DFT results

ScMgCu4Sn2 (space group P4/mmm) was studied in r²SCAN, where its occupation n_3d per Sc atom equals 2.2, its scandium 3d band centre (filled states only, Fermi level at zero) equals -2.34 eV, its occupation n_3d per Cu atom equals 9.8, its copper 3d band centre (filled states only, Fermi level at zero) equals -3.77 eV, its occupation n_5s per Sn atom equals 1.5 and its tin 5s band centre (filled states only, Fermi level at zero) equals -8.62 eV.
Within r²SCAN, Ca2Ag4In3 (space group P-3m1) is found to have an occupation n_4d per Ag atom of 9.8, a silver 4d band centre (filled states only, Fermi level at zero) of -5.09 eV, an occupation n_5s per In atom of 1.4, an indium 5s band centre (filled states only, Fermi level at zero) of -5.53 eV, an occupation n_5p per In atom of 2.7 and an indium 5p band centre (filled states only, Fermi level at zero) of -2.49 eV.
CrNi3Pt12 (space group P4/mmm) was studied in r²SCAN, where its occupation n_3d per Cr atom equals 4.9, its chromium 3d band centre (filled states only, Fermi level at zero) equals -2.24 eV, its occupation n_3d per Ni atom equals 8.7, its nickel 3d band centre (filled states only, Fermi level at zero) equals -1.99 eV, its occupation n_5d per Pt atom equals 8.9 and its platinum 5d band centre (filled states only, Fermi level at zero) equals -3.66 eV.
Within r²SCAN, SrCaCu2Zn2 (space group P-3m1) is found to have an occupation n_3d per Cu atom of 9.9, a copper 3d band centre (filled states only, Fermi level at zero) of -3.01 eV, an occupation n_3d per Zn atom of 10 and a zinc 3d band centre (filled states only, Fermi level at zero) of -7.45 eV.
Within r²SCAN, Y2Cu5Zn12 (space group R-3m) is found to have an occupation n_4d per Y atom of 2.8, an yttrium 4d band centre (filled states only, Fermi level at zero) of -2.14 eV, an occupation n_3d per Cu atom of 9.8, a copper 3d band centre (filled states only, Fermi level at zero) of -3.26 eV, an occupation n_3d per Zn atom of 10 and a zinc 3d band centre (filled states only, Fermi level at zero) of -7.63 eV.
Within r2SCAN+rVV10, La4SnSeS2 (space group P2/m) is found to have an occupation n_5d per La atom of 2.0, an occupation n_4f per La atom of 0.2, a lanthanum 4f band centre (filled states only, Fermi level at zero) of -2.08 eV, an occupation n_5s per Sn atom of 1.3, a tin 5s band centre (filled states only, Fermi level at zero) of -6.89 eV and an occupation n_5p per Sn atom of 2.9.
cubic Laves phase YbFe2 was studied in r²SCAN, where its occupation n_5d per Yb atom equals 2.3, its ytterbium 5d band centre (filled states only, Fermi level at zero) equals -2.44 eV, its occupation n_4f per Yb atom equals 13.6, its ytterbium 4f band centre (filled states only, Fermi level at zero) equals -0.47 eV, its occupation n_3d per Fe atom equals 6.7 and its iron 3d band centre (filled states only, Fermi level at zero) equals -2.67 eV.
Within r²SCAN, SrNiC2 (space group Amm2) is found to have an occupation n_3d per Ni atom of 8.8, an occupied Ni 3d band centre relative to the VBM of -1.87 eV, an occupation n_2p per C atom of 3.4 and an occupied C 2p band centre relative to the VBM of -4.71 eV.
Within r²SCAN, La2NiZn5 (space group Cmcm) is found to have an occupation n_5d per La atom of 2.8, a lanthanum 5d band centre (filled states only, Fermi level at zero) of -2.04 eV, an occupation n_4f per La atom of 0.2, a lanthanum 4f band centre (filled states only, Fermi level at zero) of -1.28 eV, an occupation n_3d per Ni atom of 8.9 and a nickel 3d band centre (filled states only, Fermi level at zero) of -1.53 eV.
Rb2PtSb2 (space group Cmcm) was studied in r2SCAN+rVV10, where its occupation n_4p per Rb atom equals 6.0, its occupied Rb 4p band centre relative to the VBM equals -12.00 eV, its occupation n_5d per Pt atom equals 9.2, its occupied Pt 5d band centre relative to the VBM equals -2.26 eV, its occupation n_5s per Sb atom equals 1.7 and its occupied Sb 5s band centre relative to the VBM equals -8.77 eV.
Within r2SCAN+rVV10, U3HfSb5 (space group P63/mcm) is found to have an occupation n_6d per U atom of 2.6, an occupation n_5f per U atom of 3.1, a uranium 5f band centre (filled states only, Fermi level at zero) of -0.85 eV, an occupation n_5d per Hf atom of 3.1, a hafnium 5d band centre (filled states only, Fermi level at zero) of -2.52 eV and an occupation n_5s per Sb atom of 1.5.
Ti2NbNi2Zn2 (space group R-3m) was studied in r²SCAN, where its occupation n_3d per Zn atom equals 9.9 and its zinc 3d band centre (filled states only, Fermi level at zero) equals -7.26 eV.
Within r²SCAN, Ca3NiPd6Pt2 (space group R-3m) is found to have an occupation n_3d per Ni atom of 8.8, a nickel 3d band centre (filled states only, Fermi level at zero) of -1.75 eV, an occupation n_4d per Pd atom of 9.4, a palladium 4d band centre (filled states only, Fermi level at zero) of -2.81 eV, an occupation n_5d per Pt atom of 9.3 and a platinum 5d band centre (filled states only, Fermi level at zero) of -2.34 eV.
Within r²SCAN, SrAg5 (space group P6/mmm) is found to have an occupation n_4d per Ag atom of 9.9 and a silver 4d band centre (filled states only, Fermi level at zero) of -4.92 eV.
CaZrGe2O7 (space group C2) was studied in r²SCAN, where its occupation n_2p per O atom equals 5.1 and its occupied O 2p band centre relative to the VBM equals -1.91 eV.
Within r²SCAN, Sc8CoIn3 (space group P63mc) is found to have an occupation n_5p per In atom of 2.9 and an indium 5p band centre (filled states only, Fermi level at zero) of -1.92 eV.
C24H28B2N16O2Sr (space group P-1) was studied in r2SCAN+rVV10, where its occupation n_2p per B atom equals 1.5, its occupied B 2p band centre relative to the VBM equals -6.70 eV, its occupation n_2p per C atom equals 2.7, its occupied C 2p band centre relative to the VBM equals -4.77 eV, its occupation n_2p per O atom equals 5.1 and its occupied O 2p band centre relative to the VBM equals -3.47 eV.
Within r²SCAN, Ag2ZrSe3 (space group P1) is found to have an occupation n_4d per Ag atom of 9.8, an occupied Ag 4d band centre relative to the VBM of -3.66 eV, an occupation n_4d per Zr atom of 2.6, an occupation n_4p per Se atom of 4.7 and an occupied Se 4p band centre relative to the VBM of -2.71 eV.
Within r²SCAN, Mg2Rh2B (space group Cmmm) is found to have an occupation n_4d per Rh atom of 8.5, a rhodium 4d band centre (filled states only, Fermi level at zero) of -3.00 eV, an occupation n_2p per B atom of 2.6 and a boron 2p band centre (filled states only, Fermi level at zero) of -4.56 eV.
Within r2SCAN+rVV10, Rb3SeI (space group Pnma) is found to have an occupation n_4p per Rb atom of 6.0, an occupied Rb 4p band centre relative to the VBM of -11.10 eV, an occupation n_4p per Se atom of 5.4, an occupied Se 4p band centre relative to the VBM of -0.26 eV, an occupation n_5p per I atom of 5.7 and an occupied I 5p band centre relative to the VBM of -2.73 eV.
Within r2SCAN+rVV10, Rb6H2I3Br (space group C2/m) is found to have an occupation n_4p per Rb atom of 6.0, an occupied Rb 4p band centre relative to the VBM of -10.38 eV, an occupation n_1s per H atom of 1.6, an occupied H 1s band centre relative to the VBM of -0.12 eV, an occupation n_5p per I atom of 5.7 and an occupied I 5p band centre relative to the VBM of -1.36 eV.
Sr3Ag3Zn8 (space group Immm) was studied in r²SCAN, where its occupation n_4d per Ag atom equals 9.9, its silver 4d band centre (filled states only, Fermi level at zero) equals -5.03 eV, its occupation n_3d per Zn atom equals 10 and its zinc 3d band centre (filled states only, Fermi level at zero) equals -7.44 eV.
Within r²SCAN, Sc6RhAl5 (space group Cmmm) is found to have an occupation n_3d per Sc atom of 1.9, a scandium 3d band centre (filled states only, Fermi level at zero) of -2.10 eV, an occupation n_4d per Rh atom of 8.3, a rhodium 4d band centre (filled states only, Fermi level at zero) of -2.93 eV, an occupation n_3p per Al atom of 2.4 and an aluminum 3p band centre (filled states only, Fermi level at zero) of -2.76 eV.
Na5TlO4 (space group Pbca) was studied in r²SCAN, where its occupation n_6s per Tl atom equals 1.0, its occupied Tl 6s band centre relative to the VBM equals -4.88 eV, its occupation n_6p per Tl atom equals 0.9, its occupied Tl 6p band centre relative to the VBM equals -1.68 eV, its occupation n_2p per O atom equals 5.2 and its occupied O 2p band centre relative to the VBM equals -0.77 eV.